Simulation summary

dissociation of adsorbed AlHI₂ into adsorbed AlHI and I on the Al/Ir-terminated IrAl(110) surface by harmonic transition-state theory on RPBE//rev-vdW-DF2 (remark: a bond is so stretched that an adsorbate may be little more than its pieces; the barrier may be too low, as DFT didn't follow the whole path) → log10 of the forward rate constant in s⁻¹ (200 °C) 6.5, log10 of the forward rate constant in s⁻¹ (300 °C) 7.5, log10 of the forward rate constant in s⁻¹ (400 °C) 8.2, log10 of the backward rate constant in s⁻¹ (300 °C, per site at unit coverages) 3.6
ordered In₀.₁₂₅Al₀.₈₇₅N (space group Cm, No. 8), Ir_Al, chemically ordered alloy, 4b site, 4 N neighbors, mean bond length 1.90 Å by hybrid DFT (HSE06) → emission width at 300 K (electron capture at charge +1) 0.59 eV
boron–indium neutral-atom pair in isolation, lowest electronic state found, relative to the separated-atom limit by scalar-relativistic MP2 (remark: not checked against measurements) → interaction energy (0.125 Å apart) 11137.1 eV, interaction energy (0.15 Å apart) 8112.6 eV, interaction energy (0.2 Å apart) 4797.6 eV, interaction energy (0.25 Å apart) 3026.9 eV, interaction energy (0.3 Å apart) 1988.5 eV, interaction energy (0.35 Å apart) 1361.3 eV
calcium–zinc neutral-atom pair in isolation, minimum-energy electronic state among those found by scalar-relativistic r2SCAN → highest occupied orbital energy (3 Å apart) -3.52 eV, highest occupied orbital energy (3.25 Å apart) -3.61 eV
the gas-phase dissociation NiPr → CH3CHN + CH3, parent molecule: isopropylnitrene by PBE0-D3(BJ)//ωB97X-D3(BJ) (remark: not checked against measurements) → bond dissociation energy at 0 K 0.94 eV
LiPt₇ (space group Fm3̄m, No. 225) by r2SCAN + spin-orbit coupling (remark: not checked against measurements) → electron-phonon coupling constant λ 0.470, transport electron-phonon coupling constant λ_tr 0.474, logarithmic average phonon energy ω_log 12.1 meV
Si-terminated TaSi₂(101̄2) with one Ta atom 1.2 Å below the surface replaced by O, off-site relaxation of O by rev-vdW-DF2 (remark: this method missed its lab check on pure metals; metastable, as the impurity lies lower away from the site) → substitution energy (O taken from gaseous H2O minus H2, Ta returned to solid Ta) 1.46 eV, segregation energy (from the like site 4.2 Å deep, negative if this site is favored) -2.37 eV
H_i in a-In-Ga-Zn-O (In:Ga:Zn = 2:3:1), 174-atom cell, configuration 7, Fermi energy at the conduction band edge, ½H₂ reference by DFT (r2SCAN) (remark: a learned potential made the glass; the activation energy is too high, to judge by measurements) → lowest formation energy plus long-range migration barrier (charge +1) 0.14 eV
monoclinic HfO₂(1̄11) hydroxylated to 2.3 bridged and 2.3 terminal OH groups/nm², surface Hf atom (bonded to 6 O, and to N of the adsorbate; 1.5 Å below the adsorbate-free surface's top heavy atom) beside intact adsorbed SiMe2(NMe2)2, at a coverage of 0.76/nm² by PBEsol ΔSCF on r2SCAN+rVV10 geometries (remark: its lab check passed, but had no case like this; less sure for a transition metal in a compound) → core-level Hf 4f7/2 binding-energy shift (relative to the substrate's own line) 0.21 eV
gas-phase ion-pair formation e⁻ + Se(NEtMe)(OH) → Se(NEtMe)⁺ + OH⁻ + e⁻ by PBE0-D3(BJ)//ωB97X-D3(BJ) (remark: not checked against measurements) → thermochemical threshold energy at 0 K 8.56 eV
2×1-reconstructed Si(001), otherwise H-terminated, reaction SiH3Cl(g) → SiH3* + Cl* (dissociative adsorption; SiH3 goes to the Ge atom and Cl to the Si atom) at the two atoms of one dimer (bare Si and bare Ge), 2.36 nm² slab cell by ωB97M-V//r2SCAN+rVV10 (remark: r2SCAN+rVV10 missed its lab check on barriers) → activation barrier (from the adsorbed state) 0.30 eV, transition-state energy (relative to the separated reactants) -0.26 eV, reverse barrier 2.04 eV, overall barrier (largest rise from any state to a later one) 0.30 eV
H₂PO₄⁻-induced splitting of SiF₃-OSiH₃ (SiO₂ model cluster) at its Si–O bond under aqueous conditions, plus 3 explicit H2O, etchant conc. 1 M, proceeding associatively by ωB97M-V/SMD//B3LYP-D4 (remark: this method missed its lab check) → Gibbs energy of the reactant complex relative to the separated reactants (25 °C) 21.6 kJ/mol, Gibbs energy of the first intermediate relative to the separated reactants (adduct, 25 °C) -19.0 kJ/mol, Gibbs energy of the second transition state relative to the separated reactants (Si-O forms, 25 °C) -2.6 kJ/mol, Gibbs energy of the second intermediate relative to the separated reactants (adduct, 25 °C) -19.0 kJ/mol, Gibbs energy of the third transition state relative to the separated reactants (2 H transfers, 25 °C) 4.1 kJ/mol, Gibbs energy of the third intermediate relative to the separated reactants (adduct, 25 °C) 2.2 kJ/mol